DFT results

SnGeO3 (R-3, No. 148) by r2SCAN meta-GGA => density 5.15 g/cm³, energy above competing phases 1 meV/atom, cohesive energy 4.80 eV/atom
MoS2 (P-6m2) by r2SCAN+rVV10 => formation energy -1.0 eV/atom; vs lab value: MoS2 (P63/mmc): formation enthalpy -65.8 kcal/mol, or -0.951 eV/atom (298 K)